According to r2SCAN meta-GGA, the V_Nb–B complex in Nb4N3 (I4/mmm) (lowest in energy of the symmetry-distinct Nb sites, B–Nb coordination number 5) (remark: not checked against measurements; a site further from the vacancy may bind it more) has an Eb of interstitial B to the vacancy (no ZPE, Eb > 0 for attraction) of 0.09 eV and a ZPE-corrected binding energy of interstitial boron to the vacancy (positive for attraction) of 0.10 eV.
At the RPBE on rescaled r²SCAN geometries level, the V_Nb–B complex in NbSi2 (P6_222) (B coordinated by 4 Si) (remark: not checked against measurements) shows an Eb of interstitial B to the vacancy (no ZPE, Eb > 0 for attraction) of 0.52 eV and a zero-point-corrected vacancy binding energy E_bind of interstitial B (ZPE from r2SCAN, positive when binding is favorable) of 0.51 eV.